First-principles data

| compound | space group | system | functional | remark | result |
|---|---|---|---|---|---|
| molybdenum disilicide | I4/mmm | C11b-type, sheared along [110] on the (001) plane, remaining stresses relaxed to zero | DFT-r2SCAN | - | small-strain shear modulus 213 GPa |
| IrAl | Pm-3m | free-standing (111) slab, 1.12 nm thick,, 13 atomic layers, Al-terminated on both sides, T = 300 K, transport along [1-21] | RPBE on rescaled r²SCAN geometries | not checked against measurements | ballistic Landauer conductance per unit width at μ − EF = -0.2 eV 9.53 G₀/nm; ballistic Landauer conductance per unit width at μ − EF = -0.1 eV 8.76 G₀/nm; ballistic Landauer conductance per unit width at μ − EF = +0.1 eV 7.35 G₀/nm; ballistic Landauer conductance per unit width at μ − EF = +0.2 eV 6.80 G₀/nm |
| the gas-phase dissociative electron attachment e⁻ + SbH2Et → SbH2⁻ + C2H5 | - | - | r²SCAN-D4//ωB97X-D3(BJ) | not checked against measurements | thermodynamic threshold energy at 0 K 0.75 eV |
| amorphous InGaZnO4 of low density (5.24 g/cm³) | - | O atom (bonded to 1 In, 1 Ga and 2 Zn; 3.42 Å from the defect) at an O vacancy holding one H (charge -1; as H on metal; the missing O was bonded to 1 Ga and 2 Zn; nearest metals Zn at 1.6 Å, Ga at 1.7 Å, Zn at 2.1 Å, Zn at 2.8 Å and Zn at 3.7 Å) | LAK on r²SCAN geometries | such values missed their lab check; a learned potential made the glass; it may ionize in a larger cell; metals trap two of the electrons, and in HSE06 such forms are almost never as stable as charge +1 | C_Q(¹⁷O) 0.74 MHz |
| an isolated pair of neutral H and Hg atoms | - | lowest electronic state found | scalar-relativistic r²SCAN | - | E(HOMO) at a distance of 0.3 Å -3.03 eV; E(HOMO) at a distance of 0.35 Å -3.06 eV; E(HOMO) at a distance of 0.4 Å -3.10 eV; E(HOMO) at a distance of 0.45 Å -3.12 eV; E(HOMO) at a distance of 0.5 Å -3.14 eV; E(HOMO) at a distance of 0.6 Å -3.18 eV |
| an isolated pair of neutral Ge and Rh atoms | - | lowest electronic state found, the interaction energy over the bare nuclei's repulsion | scalar-relativistic r²SCAN | not checked against measurements | Coulomb screening function at an internuclear distance of 1.3 Å 0.00219; Coulomb screening function at an internuclear distance of 1.4 Å 0.00134; Coulomb screening function at an internuclear distance of 1.5 Å 0.000748; Coulomb screening function at an internuclear distance of 1.6 Å 0.000338; Coulomb screening function at an internuclear distance of 1.8 Å -0.000132; Coulomb screening function at an internuclear distance of 2 Å -0.000326 |
| NH2-for-Se substitution in a suspended 2H-WSe2 monolayer | - | - | r²SCAN+rVV10 | a lower bound, as the guest's own compounds aren't counted; not checked against measurements | zero-charge formation energy under tungsten-rich conditions, with nitrogen from N2 gas and hydrogen from H2 gas 0.30 eV; zero-charge formation energy under selenium-rich conditions, with nitrogen from N2 gas and hydrogen from H2 gas 1.11 eV |
| gaseous Mg(EtCp)2 | - | - | PBE0-D3(BJ) | - | permanent dipole moment 0.65 D; HOMO energy, E_HOMO -6.04 eV; computed E_LUMO − E_HOMO 5.79 eV; zero-point vibrational energy (ZPVE) 735.8 kJ mol⁻¹; standard-state entropy at 298 K 509 J/(mol K); harmonic wavenumber of the strongest infrared band 776 cm^-1 |
| clean Cu2O(111) with adsorbed OH | - | molecularly adsorbed at 0.81 per nm² | HSE06-D3//r²SCAN+rVV10 | not checked against measurements; the gap nearly closes, so it's sensitive to the cell and method; distant slab atoms move, so it may depend on the cell's size; the surface is metastable, as it has a lower form | adsorption energy (negative if bound) -2.93 eV |
| gaseous RuMe | - | name: methylruthenium | ωB97M-V//ωB97X-D3(BJ) | spin-contaminated | Ru 5s contribution to the orbital occupied by the extra electron at the optimized anion geometry 80 %; Ru 4d contribution to the orbital occupied by the extra electron at the optimized anion geometry 14 %; added-electron orbital character not attributable to occupied free-atom shells (geometry-optimized anion) 5 %; r_rms of the extra electron's orbital in the relaxed anion 2.5 Å |
| amorphous Si40O70 (SiOₓ, x = 1.75) | - | reaction Si-O + NH3 → Si-NH2 + H-O of one molecule with one Si-O bond, attack on Si bonded to 3 O and 1 Si at one representative 1.63 Å bond, leaving O bonded to 2 Si, 147° bond angle at that O | r²SCAN+rVV10 | the glass is a bond-switching model; other bonds change too; the attacked bond doesn't fully break | zero-point vibrational energy correction to the reaction energy (isolated molecule and bare glass as reactants) 0.14 eV |
| Y,F-codoped polar orthorhombic HfO2 (Pca2₁) with Y on 6.25% of cation sites and F on 3.12% of anion sites | - | stress-free, single Hf30Y2O62F2 special quasirandom structure, lowest-barrier path found without constraints for polarization reversal in 32 formula units | r²SCAN+rVV10 | - | transition-state volume per cation 33.26 Å³; computed band gap Eg (at the transition state) 5.02 eV |